Computed values

crystal, method, remark, result, lab value
Na (100) [Im-3m]/YPtSb (100) [F-43m], r2SCAN+rVV10 with HSE06 band edges, this method failed a lab check: a barrier's change between two metals on one substrate, electron barrier 0.660 eV; hole barrier -0.0173 eV, -
Fe (110)/CaO (001), r2SCAN+rVV10 with HSE06 band edges, -, electron barrier 1.86 eV, -
In contact to Si (001), r2SCAN with HSE06 band edges, -, electron barrier 0.641 eV; hole barrier 0.478 eV, "In on Si: Schottky barrier for electrons = 0.66 eV (n-type Si, electrochemically deposited polycrystalline metal, I-V)"
Fm-3m Al(100) on I4/mmm Sr2ZnN2(001), r2SCAN+rVV10 with HSE06 band edges, this method failed a lab check: a barrier's change between two metals on one substrate, electron barrier 1.20 eV; hole barrier 0.421 eV, -
Imm2 Cu2SnTe3(010) on P2/c YTaO4(010), r2SCAN+rVV10 with HSE06 band edges, this method failed a lab check: a barrier's change between two metals on one substrate, electron barrier 1.66 eV; hole barrier 3.97 eV, -
Au (100) [Fm-3m]/PtO2 (110) [Pnnm], r2SCAN+rVV10 with HSE06 band edges, this method failed a lab check: a barrier's change between two metals on one substrate, electron barrier 0.963 eV; hole barrier 1.15 eV, -
LiGa (110) [Fd-3m]/TiPtGe (110) [F-43m], r2SCAN+rVV10 with HSE06 band edges, this method failed a lab check: a barrier's change between two metals on one substrate, electron barrier 0.621 eV; hole barrier 0.883 eV, -
Ti5Al2C3 (0001) [R-3m]/InSb (111)A [F-43m], r2SCAN+rVV10 with HSE06 band edges, this method failed a lab check: a barrier's change between two metals on one substrate, electron barrier 0.273 eV; hole barrier -0.184 eV, -
NiGe on Si(111), r2SCAN with HSE06 band edges, -, electron barrier 0.482 eV; hole barrier 0.637 eV, -
Re (0001) [P63/mmc]/RuSi (100) [P213], r2SCAN+rVV10 with HSE06 band edges, this method failed a lab check: a barrier's change between two metals on one substrate, electron barrier 0.429 eV; hole barrier 0.267 eV, -
Fe3Ge contact to Si (111), r2SCAN with HSE06 band edges, -, electron barrier 0.579 eV; hole barrier 0.540 eV, -
ZrAl3 (001) [I4/mmm]/FeSi (100) [P213], r2SCAN+rVV10 with HSE06 band edges, this method failed a lab check: a barrier's change between two metals on one substrate, electron barrier 0.796 eV; hole barrier 0.660 eV, -